{"compound": "In2AlBi3", "space_group": "P3m1, no. 156", "method": "SevenNet-0 (machine-learned potential)", "Voigt–Reuss–Hill shear modulus [GPa]": 10.03, "polycrystalline Young's modulus (Hill) [GPa]": 27.20, "C11 [GPa]": 45.93, "C12 [GPa]": 24.88, "C13 [GPa]": 23.36, "C33 [GPa]": 48.15}
{"compound": "Fe3Pt2Ni3", "space_group": "P4mm, no. 99", "method": "MACE-MPA-0 (machine-learned potential)", "Voigt–Reuss–Hill shear modulus [GPa]": 83.85, "polycrystalline Young's modulus (Hill) [GPa]": 220.3, "C11 [GPa]": 254.9, "C12 [GPa]": 167.7, "C13 [GPa]": 159.5, "C33 [GPa]": 292.1}
{"compound": "CoPt3Ni4Si8", "space_group": "Cm, no. 8", "method": "SevenNet-0 (machine-learned potential)", "Voigt–Reuss–Hill shear modulus [GPa]": 40.29, "polycrystalline Young's modulus (Hill) [GPa]": 111.7, "Poisson's ratio (Voigt–Reuss–Hill average)": 0.386, "speed of sound (longitudinal, polycrystalline) [km/s]": 5.036, "transverse wave speed c_T in a polycrystalline solid [km/s]": 2.169, "Debye temperature from elastic wave velocities [K]": 307.4}
{"compound": "Sn2GeSiO8", "space_group": "Cmm2", "method": "SevenNet-l3i5 (machine-learned potential)", "Voigt–Reuss–Hill shear modulus [GPa]": 112.8, "polycrystalline Young's modulus (Hill) [GPa]": 284.4, "Poisson's ratio (Voigt–Reuss–Hill average)": 0.261, "speed of sound (longitudinal, polycrystalline) [km/s]": 7.588, "transverse wave speed c_T in a polycrystalline solid [km/s]": 4.315, "Debye temperature from elastic wave velocities [K]": 649.0}
{"compound": "zinc-blende HgS", "method": "PET-MAD-S 1.6+D3(BJ) (machine-learned potential)", "Voigt–Reuss–Hill shear modulus [GPa]": 10.47, "polycrystalline Young's modulus (Hill) [GPa]": 29.58, "C11 [GPa]": 63.00, "C12 [GPa]": 53.27, "C44 [GPa]": 17.38, "Poisson's ratio (Voigt–Reuss–Hill average)": 0.413, "expt.": "C11 81.3 GPa (cubic), C12 62.2 GPa (β, 300 K), C44 26.4 GPa (β, 300 K)"}
{"compound": "rock-salt ZnO", "space_group": "Fm-3m", "method": "DFT (PBEsol)", "Voigt–Reuss–Hill shear modulus [GPa]": 69.21, "polycrystalline Young's modulus (Hill) [GPa]": 184.9, "Poisson's ratio (Voigt–Reuss–Hill average)": 0.336, "speed of sound (longitudinal, polycrystalline) [km/s]": 6.361, "transverse wave speed c_T in a polycrystalline solid [km/s]": 3.162, "Debye temperature from elastic wave velocities [K]": 494.3, "expt.": "ZnO (P63mc): shear modulus 47 GPa, Young's modulus 124 GPa (298 K), Poisson's ratio 0.358 (single crystal), longitudinal speed of sound 6350 m/s, transverse speed of sound 3 km/s, Debye temperature 416 K"}
{"compound": "AlB3N2P2", "space_group": "P3m1", "method": "GFN1-xTB (tight binding)", "Voigt–Reuss–Hill shear modulus [GPa]": 97.96, "polycrystalline Young's modulus (Hill) [GPa]": 247.3, "C11 [GPa]": 299.1, "C12 [GPa]": 132.7, "C13 [GPa]": 74.44, "C33 [GPa]": 399.6}
{"compound": "Zn8S3Se3Te2", "space_group": "P3m1, no. 156", "method": "Stillinger-Weber (force field)", "Voigt–Reuss–Hill shear modulus [GPa]": 35.76, "polycrystalline Young's modulus (Hill) [GPa]": 94.70, "C11 [GPa]": 157.5, "C12 [GPa]": 77.10, "C13 [GPa]": 56.24, "C33 [GPa]": 124.2}